HSE06 on r²SCAN geometries predicts that an O atom (bonded to 2 In and 1 Ga at 1.81 to 2.12 Å) in amorphous In-Ga-Zn oxide (In:Ga:Zn = 1:2:1) (defect-free, quenched sample 1) (remark: such values missed their lab check; a learned potential made the glass) has a ¹⁷O quadrupolar coupling constant C_Q of 4.47 MHz.
harmonic transition-state theory on RPBE//rev-vdW-DF2 gives the reaction AlH3(N(CH3)3)* → AlH2(N(CH3)3)* + H* on Al/Sc-terminated Al3Sc(111) precovered with 6.9 Cl per nm² (1.16 nm² cell) (remark: may be too fast, as any rise to the separated fragments isn't counted) a log10 of the probability of reaction per impinging gas molecule at 300 °C, provided the layer does not block it of -8.0.
LDA on r²SCAN geometries predicts that slip by 1/2[1-10] on (111) in Pd (space group Fm-3m) (remark: not checked against measurements) has a γus (normal relaxation only) of 603 mJ/m².
LAK on r²SCAN geometries gives an O atom (bonded to 2 In and 1 Ga; to 3 In and 1 Ga without the defect; 3.45 Å from the defect) at an O vacancy (charge 0; the missing O was bonded to 3 In; nearest metals In at 1.7 Å, In at 2.1 Å, In at 2.4 Å, Ga at 2.9 Å and Ga at 3.5 Å) in amorphous InGaZnO4 quenched at 3 K/ps (remark: such values missed their lab check; a learned potential made the glass) a ¹⁷O quadrupolar coupling constant C_Q of 3.03 MHz.
RPBE gives CoSi2 (space group Fm-3m) (fluorite-type structure, under a constant hydrostatic pressure of 4 GPa, in tension along [100], other stresses relaxed, stress and strain counted from the hydrostatic state) (remark: not checked against measurements; in r2SCAN an instability sets in before the peak) an ideal strength in tension (first peak of the true stress vs. strain curve) of 39.0 GPa and a critical engineering strain εc at peak tensile stress of 60 %.
r²SCAN on PBEsol geometries gives Cu randomly substituted for Ru in RuAl (ruthenium aluminide) (space group Pm-3m, no. 221) (6.1 per 100 lattice sites, or 12% of the Ru sites) an estimated relative weight of Ru states in the Fermi-level PDOS of 98 %, an estimated relative weight of Al states in the Fermi-level PDOS of 0.0 % and an estimated relative weight of Cu states in the Fermi-level PDOS of 2 %.
HSE06 on r²SCAN+rVV10 geometries predicts that monoclinic (P21/c) HfO2 with Si on 9.38% of the cation sites (stress-free, one quasi-random Hf29Si3O64 cell) (remark: not checked against measurements; the polar phase is strongly distorted; the monoclinic phase is strongly distorted) has a ΔE_HOMO relative to the polar Pca2_1 phase, aligned at the anions of 0.02 eV and a CBO with respect to the polar Pca21 phase, aligned at the anions of -0.13 eV.
optB88-vdW//r²SCAN+rVV10 gives (cyclopentadienyl)tris(dimethylamido)hafnium adsorbed on a full inhibitor layer of butylamine (bound by BuNH2 → C4H10N* + ½ H2; 2.5 per nm²) on clean Ru(0001) surface (1.57 nm² cell) (remark: not checked against measurements) an E_ads of the molecule (negative = bound) of -1.09 eV.
scalar-relativistic CCSD(T) gives the isolated neutral Cr–Hf diatomic system (lowest electronic state found, classical scattering by the repulsive part of the potential, by centre-of-mass energy) (remark: not checked against measurements; less sure, as one determinant describes the pair poorly) a cross section for momentum transfer at an energy of 100 eV of 3.81 Å², a cross section for momentum transfer at an energy of 300 eV of 2.52 Å², a cross section for momentum transfer at an energy of 1000 eV of 1.47 Å² and a cross section for momentum transfer at an energy of 3000 eV of 0.806 Å².
HSE06 hybrid DFT gives H_i in α-quartz silica (in the lowest form on its migration path) (remark: not checked against measurements) a relaxation volume at charge +1, Fermi level at the top of the valence band of -1.1 Å³ and a relaxation volume for q = +1, EF at the CBM of 15.8 Å³.
r2SCAN meta-GGA predicts that a Zn atom (bonded to 4 O; 2.76 Å from the defect) at an O vacancy holding two H (charge +2; as one H on metal and a hydroxyl; the missing O was bonded to 2 In, 1 Ga and 1 Zn; nearest metals In at 2.1 Å, Zn at 2.2 Å, In at 2.2 Å, Ga at 2.4 Å and Ga at 3.7 Å) in amorphous oxide with a metal composition of In:Ga:Zn = 10:1:1 (remark: such values missed their lab check; a learned potential made the glass) has a ⁶⁷Zn NQCC (C_Q) of 28.1 MHz and a quadrupolar asymmetry of 0.47.
PBE0-D3(BJ)//ωB97X-D3(BJ) gives the gas-phase abstraction ZnCl2 + SiCl3 → ZnCl + SiCl4 a heat of reaction ΔH at 298 K of -27.7 kJ mol⁻¹.